FeNi8Ga3 (P4/mmm)
functional: r²SCAN
site magnetic moment (max.): 2.91 μ_B
saturation magnetization: 0.45 T
magnitude of the spin polarisation P at the Fermi energy: 57 %
energetic preference for ferromagnetism over the lowest-lying alternative ordering: 41 meV per magnetic atom

HgBe3Te4 (P63mc)
functional: r²SCAN
shear modulus G: 31 GPa
E: 77 GPa

trigonal AlGeTe (No. 156)
functional: r2SCAN+rVV10
theoretical density: 4.58 g cm⁻³
E<sub>hull</sub> (compound itself excluded from the hull): 204 meV atom⁻¹
cohesion energy: 3.56 eV per atom

CuInZrSe2S (Cmcm)
functional: HSE06
calculated electronic band gap: 0.58 eV

NbMoN3 (Cmcm)
functional: r²SCAN
remark: the magnetic order is undecided
net magnetic moment μ: 0.03 μ_B/atom

tetragonal Y<sub>5</sub>Rh<sub>4</sub>Ge<sub>10</sub> (yttrium rhodium germanide) (No. 127), (101) surface plane
functional: r²SCAN
work function Φ: 3.92 eV

orthorhombic CsCo<sub>20</sub>As<sub>6</sub> (cesium cobalt arsenide) (No. 65)
functional: r²SCAN
equilibrium crystal shape (ECS) elongation: 1.02
area fraction of the dominant facet family in the Wulff shape: 76 %
mean specific surface energy of the Wulff polyhedron: 0.52 J/m²

orthorhombic BaMgSe<sub>2</sub> (barium magnesium selenide) (No. 62), (101) surface plane, alternative slab cut
functional: r²SCAN
E<sub>surf</sub>: 0.48 J/m²

trigonal MnFe<sub>2</sub>Co<sub>3</sub> intermetallic (No. 164)
functional: r2SCAN, from the Fermi surface
⟨ħω_p⟩: 4.37 eV

tetragonal TaW<sub>3</sub>Bi intermetallic (No. 129)
functional: r2SCAN+rVV10
theoretical density: 16.25 g cm⁻³
E<sub>hull</sub> (compound itself excluded from the hull): 157 meV atom⁻¹
cohesion energy: 7.14 eV per atom
N(E<sub>F</sub>): 0.43 per eV per atom

orthorhombic CsVS<sub>3</sub> (cesium vanadium sulfide) (No. 71)
functional: r2SCAN+rVV10
cell volume per atom: 29.9 Å^3/atom

rhombohedral Zn<sub>3</sub>BeTe<sub>4</sub> (zinc beryllium telluride) (No. 160)
functional: DD-r2SCANH with spin-orbit coupling
E<sub>g</sub>^dir − E<sub>g</sub> (DD-r2SCANH): 0.00 eV

Mn5Al2B2 (Cmce)
functional: r²SCAN
site magnetic moment (max.): 2.66 μ_B
saturation magnetization: 0.00 T
magnitude of the spin polarisation P at the Fermi energy: 0.00 %
energetic preference for ferromagnetism over the lowest-lying alternative ordering: -55 meV per magnetic atom

orthorhombic LaO<sub>7</sub>SbSnSr (No. 74)
functional: r²SCAN
theoretical density: 6.34 g cm⁻³
E<sub>hull</sub> (compound itself excluded from the hull): -13 meV atom⁻¹
cohesion energy: 5.44 eV per atom

tetragonal Fe<sub>6</sub>Ge<sub>2</sub>N (No. 139)
functional: r²SCAN
net magnetic moment μ: 0.00 μ_B/atom

trigonal CdO<sub>6</sub>Sb<sub>2</sub> (30-32) (No. 150)
functional: r²SCAN
E<sub>surf</sub>: 1.33 J/m²